Simulation summary

BiMg₂Na₃O₆ in C2/m, #12 / MACE-MPA-0 (machine-learned potential) (remark: without LO-TO splitting) / top zone-centre optical mode: 549 cm^-1